Computed values

According to r2SCAN+rVV10, the reaction O-H* + MoO2Cl2 → O-MoO2Cl* + HCl at a full inhibitor layer of acetic acid (bound by AcOH + OH* → C2H3O2* + H2O; 3.4 per nm²) on amorphous SiO2 surface bearing 4.1 OH groups per nm² (1.45 nm² cell) (remark: not checked against measurements; one patch of a glass that a learned potential made; the slab has a lower form) has a transition-state energy (relative to the separated reactants) of 0.55 eV, an activation barrier (from the adsorbed state) of 1.36 eV, a reaction energy (from the separated reactants to the adsorbed products) of -0.06 eV and a reaction energy (from the separated reactants to the separated products) of 0.34 eV.
At the rev-vdW-DF2//r2SCAN+rVV10 level, the reaction Hf(MeCp)2Me(OMe) → Hf(MeCp)2(OMe)* + Me* (Hf(MeCp)2Me(OMe) = methoxo(methyl)bis(methylcyclopentadienyl)hafnium) at a full inhibitor layer of ethanol (bound by EtOH → C2H5O* + ½ H2; 6.7 per nm²), less one molecule per cell, on clean (110) facet of W (1.48 nm² cell) (remark: not checked against measurements; an unconfirmed saddle; the reference layer relaxed to a lower form) shows a transition-state energy (relative to the separated reactants) of 1.70 eV, an activation barrier (from the adsorbed state) of 2.28 eV and a shift of the transition-state energy by the inhibitor (inhibited less uninhibited surface, each at its best site) of 4.24 eV.
According to optB88-vdW//r2SCAN+rVV10, the reaction MoO2Cl2 → MoO2Cl* + Cl* at a full inhibitor layer of acetic acid (bound by AcOH → C2H3O2* + ½ H2; 7.6 per nm²) on clean (0001) facet of Ru (1.57 nm² cell) (remark: not checked against measurements; the inhibitors move aside, over an unknown barrier) has a transition-state energy (relative to the separated reactants) of 0.82 eV and a reaction energy (from the separated reactants to the adsorbed products) of 0.19 eV.
At the rev-vdW-DF2//r2SCAN+rVV10 level, the reaction N-H* + Ru(tmm)(CO)3 → N-Ru(CO)3(tmm·H)* (Ru(tmm)(CO)3 = tricarbonyl(trimethylenemethane)ruthenium) at a full inhibitor layer of trichloro(propyl)silane (bound by Si(nPr)Cl3 + H* → SiC3H7Cl2* + HCl; 2.6 per nm²), less one molecule per cell, on amorphous Si3N4 surface with 4.3 NH2 nm⁻² and 4.3 NH nm⁻² (1.16 nm² cell) (remark: not checked against measurements; from a constrained structure, not a true saddle; its edge-sharing tetrahedra may be unusually reactive; one patch of a glass that a learned potential made; the slab has a lower form; the true top may be higher) shows a transition-state energy (relative to the separated reactants) of 1.25 eV, an activation barrier (from the adsorbed state) of 1.69 eV and a shift of the transition-state energy by the inhibitor (inhibited less uninhibited surface, each at its best site) of 0.86 eV.
At the ωB97M-V//r2SCAN+rVV10 level, the reaction O-[C3H7Cl2Si]* + MoO2Cl2 → O-MoOCl2(O[C3H7Cl2Si])* at a full inhibitor layer of trichloro(propyl)silane (bound by Si(nPr)Cl3 + H* → SiC3H7Cl2* + HCl; 2.7 per nm²), less one molecule per cell, on amorphous Al2O3 surface bearing 7.2 OH groups per nm² (1.11 nm² cell) (remark: not checked against measurements; from a constrained structure, not a true saddle; one patch of a glass that a learned potential made; the slab has a lower form) shows a transition-state energy (relative to the separated reactants) of -0.12 eV and an activation barrier (from the adsorbed state) of 1.01 eV.